Calculated properties

LAK on r2SCAN geometries gives a Ga atom (bonded to 4 O; 3.41 Å from the defect) at an O vacancy holding one H (charge +1; as H on metal; the missing O was bonded to 1 In and 2 Ga; nearest metals Ga at 1.8 Å, In at 1.9 Å, Ga at 2.8 Å, Ga at 3.3 Å and Ga at 3.4 Å) in amorphous In-Ga-Zn-O (In:Ga:Zn = 2:3:1) (remark: such values missed their lab check; a learned potential made the glass) a C_Q(⁷¹Ga) of 21.9 MHz. LAK on r2SCAN geometries predicts that a Ga atom (bonded to 4 O; 3.82 Å from the defect) at an O vacancy holding one H (charge +1; as H on metal; the missing O was bonded to 1 Ga and 3 Zn; nearest metals Zn at 1.9 Å, Ga at 2.0 Å, Zn at 2.0 Å, Zn at 2.4 Å and Zn at 3.1 Å) in Ga-Zn-O in the amorphous phase (Ga:Zn at. ratio 1:5) (remark: such values missed their lab check; a learned potential made the glass) has a C_Q(⁷¹Ga) of 18.6 MHz. r2SCAN predicts that a Ga atom (bonded to 5 O; 3.09 Å from the defect) at interstitial H (charge -1; as a hydroxyl; nearest metals Ga at 2.5 Å, Ga at 2.5 Å, Ga at 2.8 Å, Ga at 2.9 Å and Ga at 3.1 Å) in amorphous Ga2O3 (remark: such values missed their lab check; a learned potential made the glass; metals trap two of the electrons) has a C_Q(⁷¹Ga) of 4.2 MHz and a ηQ of 0.66. LAK on r2SCAN geometries gives a Ga atom (bonded to 5 O; 3.78 Å from the defect) at interstitial H (charge +1; as a hydroxyl; nearest metals Ga at 2.4 Å, In at 2.6 Å, Ga at 2.7 Å, In at 2.7 Å and Ga at 2.8 Å) in In-Ga-O in the amorphous phase (In:Ga at. ratio 2:1) (remark: such values missed their lab check; a learned potential made the glass) a C_Q(⁷¹Ga) of 8.1 MHz. r2SCAN with semicore states gives a Ga atom (bonded to 5 O at 1.88 to 2.05 Å) in amorphous In-Ga oxide (In:Ga = 1:5) (defect-free, quenched sample 8) (remark: such values missed their lab check; a learned potential made the glass; the sign means little, as η is near 1) a C_Q(⁷¹Ga) of 8.8 MHz. LAK on r2SCAN geometries gives a Ga atom (bonded to 5 O; to 4 O without the defect; 2.92 Å from the defect) at interstitial H (charge +1; as a hydroxyl; nearest metals Ga at 2.3 Å, Ga at 2.4 Å, Ga at 2.7 Å, Ga at 2.9 Å and Ga at 3.0 Å) in Ga-Zn-O in the amorphous phase (Ga:Zn at. ratio 5:1) (remark: such values missed their lab check; a learned potential made the glass; the sign means little, as η is near 1) a C_Q(⁷¹Ga) of 22.1 MHz. LAK on r2SCAN geometries predicts that a Ga atom (neighbours O at 1.78, 1.87, 1.87 and 1.94 Å; nearest metal Zn at 2.83 Å; 1.91 Å from the defect) at an O vacancy (charge +2; the missing O was bonded to 3 Ga; nearest metals Ga at 1.7 Å, Ga at 1.9 Å, Ga at 2.5 Å, Ga at 3.3 Å and Zn at 3.3 Å) in Ga-Zn-O in the amorphous phase (Ga:Zn at. ratio 2:1) (remark: such values missed their lab check; a learned potential made the glass; includes a lasting rearrangement of the glass) has a C_Q(⁷¹Ga) of 13.4 MHz and a ηQ of 0.72. LAK on r2SCAN geometries gives a Ga atom (bonded to 4 O; 3.88 Å from the defect) at interstitial H (charge -1; as a hydroxyl; nearest metals Ga at 2.4 Å, Ga at 2.6 Å, In at 2.7 Å, Ga at 2.9 Å and In at 2.9 Å) in In-Ga-O in the amorphous phase (In:Ga at. ratio 1:2) (remark: such values missed their lab check; a learned potential made the glass; metals trap two of the electrons, and in HSE06 such forms are almost never as stable as charge +1; includes a lasting rearrangement of the glass) a C_Q(⁷¹Ga) of -16.4 MHz. LAK on r2SCAN geometries predicts that a Ga atom (bonded to 4 O at 1.80 to 1.93 Å) in amorphous In-Ga-Zn-O (In:Ga:Zn = 1:4:1) (defect-free, quenched sample 7) (remark: such values missed their lab check; a learned potential made the glass) has a C_Q(⁷¹Ga) of -30.0 MHz. r2SCAN predicts that a Ga atom (bonded to 4 O and 1 H; to 4 O without the defect; 1.81 Å from the defect) at interstitial H (charge -1; as H on metal; nearest metals Zn at 1.7 Å, Ga at 1.8 Å, In at 2.6 Å, Ga at 3.0 Å and Zn at 3.0 Å) in amorphous In-Ga-Zn-O (In:Ga:Zn = 2:1:3) (remark: such values missed their lab check; a learned potential made the glass; usually not the lowest form at this charge; the sign means little, as η is near 1) has a C_Q(⁷¹Ga) of 10.0 MHz and a ηQ of 0.91. LAK on r2SCAN geometries predicts that a Ga atom (bonded to 4 O; 3.66 Å from the defect) at interstitial H (charge -1; as H on metal; nearest metals Zn at 1.6 Å, Zn at 1.6 Å, Ga at 2.7 Å, Ga at 3.0 Å and Ga at 3.4 Å) in amorphous Ga-Zn oxide (Ga:Zn = 1:1) (remark: such values missed their lab check; a learned potential made the glass; usually not the lowest form at this charge; includes a lasting rearrangement of the glass) has a C_Q(⁷¹Ga) of -17.4 MHz. LAK on r2SCAN geometries predicts that a Ga atom (bonded to 4 O at 1.80 to 1.88 Å) in In-Ga-O in the amorphous phase (In:Ga at. ratio 1:1) (defect-free, quenched sample 5) (remark: such values missed their lab check; a learned potential made the glass) has a C_Q(⁷¹Ga) of 12.8 MHz. LAK on r2SCAN geometries predicts that a Ga atom (bonded to 4 O; 3.88 Å from the defect) at an O vacancy with one H 4.1 Å away (charge +1; as H on metal; the missing O was bonded to 2 Ga and 1 Zn; the metals nearest to the vacant site are Zn at 2.0 Å, Ga at 2.5 Å, Ga at 3.3 Å, In at 3.6 Å and In at 3.7 Å) in amorphous InGaZnO4 of low density (4.75 g/cm³) (remark: such values missed their lab check; a learned potential made the glass; includes a lasting rearrangement of the glass; the sign means little, as η is near 1) has a C_Q(⁷¹Ga) of 21.2 MHz. LAK on r2SCAN geometries gives a Ga atom (bonded to 4 O; 3.89 Å from the defect) at interstitial H (charge -1; as H on metal; nearest metals Ga at 1.6 Å, In at 2.1 Å, Zn at 2.9 Å, Zn at 3.4 Å and Zn at 3.4 Å) in amorphous In-Ga-Zn-O (In:Ga:Zn = 1:2:1) (remark: such values missed their lab check; a learned potential made the glass; usually not the lowest form at this charge; includes a lasting rearrangement of the glass) a C_Q(⁷¹Ga) of -10.5 MHz. HSE06 on r2SCAN geometries gives a Ga atom (with a share of the trapped electrons; neighbours O at 1.94, 1.95, 1.97 and 2.19 Å; nearest metal In at 2.81 Å; 1.69 Å from the defect) at an O vacancy with one H 2.6 Å away (charge -1; as H on metal; the missing O was bonded to 3 In and 1 Zn; the metals nearest to the vacant site are Ga at 1.7 Å, In at 1.7 Å, In at 2.5 Å, In at 2.9 Å and Zn at 3.2 Å) in amorphous In-Ga-Zn-O (In:Ga:Zn = 4:1:1) (remark: such values missed their lab check; a learned potential made the glass; metals trap two of the electrons, and in HSE06 such forms are almost never as stable as charge +1; the sign means little, as η is near 1) a C_Q(⁷¹Ga) of 9.0 MHz and a ηQ of 0.83.